First-principles data

Formula & Symmetry & System & Method & Cohesive energy (Ec) [eV/atom] & lab value \\
\hline
Pd2ZrGa & Fm-3m & - & r2SCAN & 4.93 & - \\
EuKSiS4 & P2_1, No. 4 & - & r2SCAN+rVV10 & 4.42 & - \\
Ag2MoO4 & Fd-3m & - & r2SCAN & 4.56 & - \\
cubic barium fluoride & - & on the r2SCAN structure & diffusion Monte Carlo & 5.37 & cohesive energy = 366.7 kcal/mol \\
rhombohedral boron carbide & R-3m, No. 166 & on the r2SCAN structure & RPA & 5.95 & cohesive energy = 3020 kJ/mol \\
GdSi & Pnma & - & r2SCAN+rVV10 & 5.42 & - \\
cubic sodium chlorate & - & - & r2SCAN & 2.91 & - \\
beta-iron selenide & P4/nmm, No. 129 & - & r2SCAN+rVV10 & 4.20 & cohesive energy = 707 kJ/mol (heats of formation) \\
triclinic thallium antimony sulfide & - & - & r2SCAN & 3.04 & - \\
AgCs2F4 & Cmce, No. 64 & - & r2SCAN & 3.43 & - \\
CrB-type yttrium monosilicide & - & - & r2SCAN+rVV10 & 5.50 & - \\
Tl3AsS4 & Pnma, No. 62 & - & r2SCAN+rVV10 & 3.18 & - \\
Be & P63/mmc & - & r2SCAN+rVV10 & 3.89 & cohesive energy = 3.38 eV per atom (sublimation energy) \\
A15 GaCr3 & - & - & r2SCAN & 3.32 & - \\
L21 AlNbNi2 & - & - & r2SCAN+rVV10 & 5.53 & - \\
CaFe4Sb12 & Im-3 & - & r2SCAN & 3.10 & - \\